crystal; case; theory; remark; energy of the initial state relative to the neutral dangling bond alone, H2 in the gas and a hole at the valence edge of monolayer MoS2 [eV]
O DB with three Hf back bonds near the amorphous HfO2/monolayer MoS2 interface; 1.4 Å into the amorphous HfO2 from interface 2, total charge +1, reaction: O-H + H on an anion → bare O + H2; r2SCAN+rVV10; "one path at one site in one model; not checked against measurements"; -4.76